Q: What does DFT-HSE06 give for lithium hopping between interstitial positions in zircon-type ZrSiO<sub>4</sub> (path: the lowest for long-range travel along one line, charge +1) (remark: not checked against measurements)?
A: The migration barrier is 0.08 eV, the migration volume (positive if pressure raises the barrier) is -0.4 Å³, the slope of the migration barrier with tensile biaxial strain in the (001) plane is 2 meV/%, the slope of the migration barrier with tensile strain under uniaxial stress along [100] (minimum over orientations) is -16 meV/% and the slope of the migration barrier with tensile strain under uniaxial stress along [100] (maximum over orientations) is 19 meV/%.

Q: What does PBEsol on r²SCAN geometries give for ruthenium diffusion via vacancies in TaN (tantalum nitride) (space group P-62m) (substitutional on the Ta site, paired with V_Ta) (remark: not checked against measurements; activation energies built on it missed their lab check)?
A: The migration barrier (along [001]) is 3.72 eV, the upper bound on the migration barrier (in all three dimensions) is 4.93 eV and the top of the highest hop in which the guest moves (above the lowest guest-vacancy pair) is 1.43 eV.

Q: What does DFT-r2SCAN give for diffusion of gold-site rhenium via gold vacancies in fcc gold (path: the lowest for long-range travel)?
A: The migration barrier is 1.21 eV.

Task: estimate the RPBE on r²SCAN geometries result for cadmium hopping between interstitial positions in Ta<sub>4</sub>N<sub>5</sub> (space group I4/m) (remark: not checked against measurements; a lower path may be missing).
Answer: migration barrier (along [001]) 3.71 eV, upper bound on the migration barrier (in all three dimensions) 4.69 eV and solution energy at the highest saddle (against bulk Cd) 8.42 eV